Simulation summary

When Li2HgSiS2Se2 in #42 is calculated with PBE0, the computed band gap is 3.00 eV. We ran HSE06 on B7P4Sb3 in R3m and found that its computed band gap is 0.75 eV. When ordered CdSn0.5Ge0.5P2 in #39 is calculated with HSE06, the computed band gap is 0.89 eV. When YSc3AlN5 in #44 is calculated with AM05, the computed band gap is 0.15 eV. We ran LDA on FeNb2S6 in #8 (-0.8% axial strain in the [010] direction) and found that its computed band gap is 1.10 eV. When Mo2TiS6 in #162 is calculated with HSEsol, the computed band gap is 0.00 eV. We ran LDA on ordered Ba0.5Ca0.5RuO3 in #31 and found that its computed band gap is 0.00 eV. When ReTe2Cl12 in #2 (-1.2% axial strain in the [001] direction) is calculated with r2SCAN+rVV10, the computed band gap is 1.38 eV. When C14H14N4S6 in #2 is calculated with N12, the computed band gap is 0.38 eV. When BaSr2Bi2O6 in #139 is calculated with GW (G₀W₀@r2SCAN), the computed band gap is 1.33 eV. When Rb2CdGe in #63 is calculated with PBE0, the computed band gap is 1.14 eV. We ran r2SCAN on PbCu3Te2Se2 in Fmm2 and found that its computed band gap is 0.00 eV.